[HSE06-D3(BJ)//r2SCAN+rVV10] OH-terminated amorphous SiO2 (4.1 OH nm⁻²), reaction O-[C5H13O2Si]* + MoF6 → O-MoF5* + [C5H13O2Si]F at a full inhibitor layer of trimethoxy(propyl)silane (bound by Si(nPr)(OMe)3 + H* → SiC5H13O2* + CH4O; 2.8 per nm²), 1.45 nm² surface unit cell (remark: not checked against measurements; one patch of a glass that a learned potential made; the slab has a lower form): ΔE_rxn (separated reactants → adsorbed products) = -0.04 eV, E(separated products) − E(separated reactants) = 0.17 eV
[r2SCAN+rVV10//rev-vdW-DF2] dissociation step *CHCCHCCH → *CHCCH + *CHC on the (321) facet of Mo (remark: not checked against measurements): surface reaction energy ΔE, each adsorbate in its own cell = -0.71 eV
[rev-vdW-DF2//r2SCAN+rVV10] bare ruthenium(0001), reaction RuO4 → RuO3* + O* at a full inhibitor layer of butanal (bound by butanal → C4H7O* + ½ H2; 3.8 per nm²), less one molecule per cell,, 1.57 nm² surface unit cell (remark: not checked against measurements; the inhibitors move aside, over an unknown barrier): ΔE_rxn (separated reactants → adsorbed products) = -3.86 eV